{"formula": "Ca2Mg4AsBi3", "sg": "Cm, #8", "case": "uniaxial [001] strain of +2.4%, laterally clamped", "xc": "DFT-PBE", "average nearest-neighbor distance [Å]": 2.929, "minimum first-shell distance around As [Å]": 2.755, "longest center-to-vertex distance in the As coordination polyhedron [Å]": 2.801}
{"formula": "ordered ScGa0.5Al0.5O3", "sg": "Cm, #8", "case": "constrained to the In2GaAlO6 lattice", "xc": "DFT-PBEsol", "average nearest-neighbor distance [Å]": 1.953, "average Sc-site bond length (first coordination sphere) [Å]": 2.093}
{"formula": "ScNbO4", "sg": "Cmmm", "case": "+2.4% biaxial strain in the (010) plane, other dimensions held", "xc": "DFT-PBE", "average nearest-neighbor distance [Å]": 2.038, "minimum first-shell distance around Nb [Å]": 1.995, "longest center-to-vertex distance in the Nb coordination polyhedron [Å]": 2.048}
{"formula": "ordered Hf0.5Ti0.5O2", "sg": "R-3m, #166", "case": "constrained to the HfZrO4 lattice", "xc": "DFT-PBEsol", "average nearest-neighbor distance [Å]": 2.157, "average of the 8 shortest interatomic distances from the Ti site [Å]": 2.159}
{"formula": "Nb2TaC3", "sg": "P2/m, #10", "case": "constrained to the TaNb2N3 lattice", "xc": "DFT (r2SCAN)", "average nearest-neighbor distance [Å]": 2.198, "average of the 6 shortest interatomic distances from the C site [Å]": 2.205}
{"formula": "TiAsCl", "sg": "P3m1, #156", "case": "+1% biaxial strain parallel to (0001), zero out-of-plane strain", "xc": "PBE+D3(BJ)", "average nearest-neighbor distance [Å]": 2.508, "minimum first-shell distance around As [Å]": 2.480, "longest center-to-vertex distance in the As coordination polyhedron [Å]": 2.480}
{"formula": "NiHfGe2", "sg": "Pmn2_1, #31", "case": "uniaxial [001] strain of +2.4%, laterally clamped", "xc": "DFT-PBEsol", "average nearest-neighbor distance [Å]": 2.472, "minimum first-shell distance around Hf [Å]": 2.711, "longest center-to-vertex distance in the Hf coordination polyhedron [Å]": 3.115}
{"formula": "LiCoSc2", "sg": "Fm-3m", "case": "on the lattice of LiRhSc2", "xc": "DFT-PBEsol", "average nearest-neighbor distance [Å]": 2.807, "average of the 8 shortest interatomic distances from the Co site [Å]": 2.807}
{"formula": "Ti2ZrPb3O9", "sg": "Cmm2, #35", "case": "uniaxial [010] strain of +3.6%, laterally clamped", "xc": "DFT-PBE", "average nearest-neighbor distance [Å]": 2.027, "minimum first-shell distance around O [Å]": 1.731, "longest center-to-vertex distance in the O coordination polyhedron [Å]": 2.133}
{"formula": "ordered SnHf0.5Ti0.5O3", "sg": "Fm-3m, #225", "case": "constrained to the Pb2HfTiO6 lattice", "xc": "DFT (r2SCAN)", "average nearest-neighbor distance [Å]": 2.150, "average of the 12 shortest interatomic distances from the Sn site [Å]": 2.847}
{"formula": "ordered ZrS0.5SeTe0.5", "sg": "P3m1, #156", "case": "constrained to the Mo2SSe2Te lattice", "xc": "r2SCAN+D3(BJ)", "average nearest-neighbor distance [Å]": 2.621, "average of the 6 shortest interatomic distances from the Zr site [Å]": 2.661}
{"formula": "Pd5Ca", "sg": "P6/mmm, #191", "case": "+1.6% biaxial strain parallel to (0001), zero out-of-plane strain", "xc": "DFT-PBEsol", "average nearest-neighbor distance [Å]": 2.743, "minimum first-shell distance around Ca [Å]": 3.084, "longest center-to-vertex distance in the Ca coordination polyhedron [Å]": 3.455}
{"formula": "MoW2TaC4", "sg": "Amm2, #38", "case": "constrained to the TaW2MoN4 lattice", "xc": "DFT (r2SCAN)", "average nearest-neighbor distance [Å]": 2.192, "average of the 6 shortest interatomic distances from the C site [Å]": 2.201}
{"formula": "Ir3WO8", "sg": "C2/m, #12", "case": "+1.5% biaxial strain parallel to (100), zero out-of-plane strain", "xc": "DFT-PBEsol", "average nearest-neighbor distance [Å]": 1.979, "minimum first-shell distance around O [Å]": 1.965, "longest center-to-vertex distance in the O coordination polyhedron [Å]": 2.068}
{"formula": "ZrAl5C6", "sg": "C2/m", "case": "+1.5% shear strain between [010] and [001]", "xc": "DFT (r2SCAN)", "average nearest-neighbor distance [Å]": 2.122, "minimum first-shell distance around C [Å]": 2.085, "longest center-to-vertex distance in the C coordination polyhedron [Å]": 2.247}
{"formula": "ordered Hg0.5Cd0.5S0.5Te0.5", "sg": "P3m1, #156", "case": "constrained to the HgZnSTe lattice", "xc": "DFT-PBEsol", "average nearest-neighbor distance [Å]": 2.525, "average of the 4 shortest interatomic distances from the Cd site [Å]": 2.546}
{"formula": "ordered Sn0.5Ge0.5Te", "case": "two-dimensional structure", "xc": "DFT-PBEsol", "average nearest-neighbor distance [Å]": 2.795, "thickness t measured between outermost atomic centres [Å]": 3.052, "lattice parameter a [Å]": 4.326, "unit-cell parameter b [Å]": 4.423, "average Te-site bond length (first coordination sphere) [Å]": 2.976}
{"formula": "CuO", "sg": "P6_3/mmc, #194", "case": "+3% biaxial strain parallel to (0001), zero out-of-plane strain", "xc": "PBE+D3(BJ)", "average nearest-neighbor distance [Å]": 1.907, "minimum first-shell distance around O [Å]": 1.906, "longest center-to-vertex distance in the O coordination polyhedron [Å]": 1.908}
{"formula": "MnCoNi2", "sg": "Pmmm", "case": "-3.6% uniaxial strain along [100], other dimensions held", "xc": "DFT-PBEsol", "average nearest-neighbor distance [Å]": 2.373, "minimum first-shell distance around Co [Å]": 2.373, "longest center-to-vertex distance in the Co coordination polyhedron [Å]": 2.470}
{"formula": "zincblende AlAs", "sg": "F-43m, #216", "case": "-4.5% biaxial strain parallel to (001), zero out-of-plane strain", "xc": "DFT-PBE", "average nearest-neighbor distance [Å]": 2.408, "minimum first-shell distance around As [Å]": 2.408, "longest center-to-vertex distance in the As coordination polyhedron [Å]": 2.408}
{"formula": "NbTaCN", "sg": "P6_3mc, #186", "case": "+1.6% biaxial strain parallel to (0001), zero out-of-plane strain", "xc": "DFT-PBEsol", "average nearest-neighbor distance [Å]": 2.202, "minimum first-shell distance around N [Å]": 2.292, "longest center-to-vertex distance in the N coordination polyhedron [Å]": 2.355}
{"formula": "WTiSe4", "case": "sheet", "xc": "DFT-PBEsol", "average nearest-neighbor distance [Å]": 2.526, "thickness t measured between outermost atomic centres [Å]": 3.346, "lattice parameter a [Å]": 3.322, "unit-cell parameter b [Å]": 5.845, "average of the 6 shortest interatomic distances from the Ti site [Å]": 2.547}
{"formula": "W2AlLiO8", "sg": "P2, #3", "case": "-2.25% biaxial strain parallel to (100), zero out-of-plane strain", "xc": "DFT-PBE", "average nearest-neighbor distance [Å]": 1.859, "minimum first-shell distance around O [Å]": 1.807, "longest center-to-vertex distance in the O coordination polyhedron [Å]": 2.050}
{"formula": "HgBa2Ca2Cu3O8", "sg": "P4/mmm", "case": "+2.4% uniaxial strain along [100], other dimensions held", "xc": "DFT-PBEsol", "average nearest-neighbor distance [Å]": 2.106, "minimum first-shell distance around Ca [Å]": 2.462, "longest center-to-vertex distance in the Ca coordination polyhedron [Å]": 2.520}
{"formula": "Ba2RuVO6", "sg": "P4/mmm", "case": "+2% uniaxial strain along [110], other dimensions held", "xc": "DFT-PBE", "average nearest-neighbor distance [Å]": 2.149, "minimum first-shell distance around V [Å]": 1.874, "longest center-to-vertex distance in the V coordination polyhedron [Å]": 2.040}
{"formula": "CdZn2O3", "sg": "P3m1", "case": "on the lattice of MgZn2O3", "xc": "DFT (r2SCAN)", "average nearest-neighbor distance [Å]": 1.952, "average of the 4 shortest interatomic distances from the Cd site [Å]": 2.093}
{"formula": "Zn4Te3S", "sg": "P-43m", "case": "-2.4% biaxial strain in the (001) plane, other dimensions held", "xc": "DFT-PBEsol", "average nearest-neighbor distance [Å]": 2.429, "minimum first-shell distance around Te [Å]": 2.571, "longest center-to-vertex distance in the Te coordination polyhedron [Å]": 2.573}
{"formula": "SnSe", "case": "two-dimensional structure, constrained to the GeSe lattice", "xc": "DFT-PBEsol", "average nearest-neighbor distance [Å]": 2.721, "thickness t measured between outermost atomic centres [Å]": 3.402, "average of the 5 shortest interatomic distances from the Sn site [Å]": 2.870}
{"formula": "TiO2", "sg": "P3_121, #152", "case": "constrained to the SnO2 lattice", "xc": "DFT-PBEsol", "average nearest-neighbor distance [Å]": 1.803, "average of the 4 shortest interatomic distances from the Ti site [Å]": 1.809}
{"formula": "VNbC2", "sg": "R-3m, #166", "case": "constrained to the ZrVC2 lattice", "xc": "DFT-PBEsol", "average nearest-neighbor distance [Å]": 2.183, "average of the 6 shortest interatomic distances from the Nb site [Å]": 2.237}
{"formula": "SnIn2Se2Te2", "case": "sheet", "xc": "rVV10", "average nearest-neighbor distance [Å]": 2.903, "thickness t measured between outermost atomic centres [Å]": 10.66, "lattice parameter a [Å]": 4.230, "average of the 6 shortest interatomic distances from the In site [Å]": 2.986}
{"formula": "TiSnO3", "case": "two-dimensional structure", "xc": "DFT-PBEsol", "average nearest-neighbor distance [Å]": 1.989, "thickness t measured between outermost atomic centres [Å]": 4.377, "lattice parameter a [Å]": 5.076, "average of the 6 shortest interatomic distances from the Ti site [Å]": 1.953}